DFT results

r2SCAN+rVV10 gives the reaction ethanedithiol → C2H5S2* + H* (by S-H scission; ethanedithiol = 1,2-ethanedithiol) on a-Al2O3 with a surface OH coverage of 7.2 per nm² (cell footprint 1.11 nm²) (remark: one patch of a glass that a learned potential made; the slab has a lower form) a Bader charge of the reacting Al atom at the transition state of 2.58 e, a Bader charge of the reacting O atom at the transition state of -1.59 e, a Bader charge of the reacting S atom at the transition state of -0.58 e and a Bader charge of the reacting H atom at the transition state of 0.45 e. r2SCAN+rVV10 gives the reaction O-AlMe2* + OH → O-AlMe(OH)* + Me (ligand's substitution by a radical; following O-H* + AlMe3 → O-AlMe2* + CH4; the grafted Al is bonded to one O and one OH of the surface) on (101) face of α-cristobalite (SiO2) bearing 4.9 single silanols (≡Si–OH) per square nanometre (calculated in a cell of 1.63 square nanometers) (remark: charges from the smooth valence density) a Bader charge of the reacting Al atom at the transition state of 2.37 e, a Bader charge of the reacting C atom at the transition state of -0.34 e and a Bader charge of the reacting O atom at the transition state of -1.45 e. r2SCAN+rVV10 predicts that the etch step CH2F2(g) → CH2 (on 1 N) + 2 F (each on 1 Al) (CH2F2 breaking its C-F bond) on bare (10-10) surface of AlN (computational cell spanning 0.93 nm² in the surface plane) (remark: charges from the smooth valence density) has a Bader charge of the reacting Al atom at the transition state of 2.43 e, a Bader charge of the reacting N atom at the transition state of -2.20 e, a Bader charge of the reacting C atom at the transition state of 0.73 e and a Bader charge of the reacting F atom at the transition state of -0.78 e. r2SCAN+rVV10 gives the ligand transfer F* + SiCl(CH3)3 → Cl* + SiF(CH3)3, which hands Cl to the added Al atom (originally bonded to 5 F) on AlF3/α-AlF3(01-12) with one AlF3 unit added (simulation cell with a 1.92 nm² cross-section parallel to the surface) a Bader charge of the reacting Al atom at the transition state of 2.63 e, a Bader charge of the reacting F atom at the transition state of -0.90 e, a Bader charge of the reacting Si atom at the transition state of 2.93 e and a Bader charge of the reacting Cl atom at the transition state of -0.76 e.